tetragonal Pt₂AgZn₂(101) surface (P4/mbm, no. 127), 10.5 Å slab
functional: PBEsol
E_surf: 1.71 J/m^2

Ba3In2Bi4, (010) film, about 7 Å thick (on the ordered crystal's own axes), with Al for the outermost In
functional: HSE12s
electron affinity: 2.92 eV

FeRh2Al8 (Immm), (001) surface, 5.3 Å film
functional: HSE06
remark: not the ground state; doubtful: it includes the strain energy of another functional's geometry
E_surf: 1.83 J/m^2

cubic BaAu₄Bi (F-43m, no. 216), Pt at the Au position, substituted fraction x = 1/16
functional: r2SCAN+SOC
remark: doubtful: it includes the strain energy of another functional's geometry
energy of substitution: 0.21 eV